DFT results

When Ni2FeSe3 (Pmmn) is calculated with r2SCAN+rVV10, the magnetic moment per atom is 0.00 μB per atom.